| Formula | Symmetry | System | Method | E_onset (α = 10 μm⁻¹) [eV] | Reflectivity at 589 nm [%] | 589 nm refractive index | Imaginary part of the refractive index at 589 nm | 193 nm refractive index | Imaginary part of the refractive index at 193 nm |
|---|---|---|---|---|---|---|---|---|---|
| YSbCu2Te4 | P2/m, no. 10 | - | evGW@r²SCAN | 2.061 | 46.53 | 5.216 | 0.614 | 1.446 | 1.938 |
| ordered Cd0.75Hg0.25S | Amm2, no. 38 | -0.75% biaxial strain in the (010) plane | GGA-PBEsol | 2.320 | 22.41 | 2.744 | 0.360 | 2.346 | 1.546 |
| Bi6O8Se | R-3, no. 148 | - | r²SCAN | 2.832 | 23.16 | 2.856 | 0.000 | 1.743 | 1.475 |
| Zn5HgSe3Te3 | P3m1, no. 156 | at 1 GPa | HSE | 3.243 | 23.31 | 2.855 | 0.174 | 2.319 | 2.145 |